Computed values

We ran hybrid DFT (HSE06) on In_P near the Al2O3/In-terminated InP(001) interface (7.8 Å into the InP from interface 2, the lower cation-terminated (001) face of InP against Al2O3, at a site bonded to 4 In) (remark: one site in one model; includes a wider rearrangement of the stack; its depth differs with its charge; this method missed its lab check) and found that its trap energy ET − EV for the +4/+2 transition, with respect to the InP valence band is 0.18 eV, its trap depth below the InP conduction band edge, +4/+2 transition is 1.14 eV, its +4/+2 CTL referenced to the VBM of amorphous Al2O3 is 1.42 eV and its Ec − E(+4/+2), amorphous Al2O3 is 4.02 eV.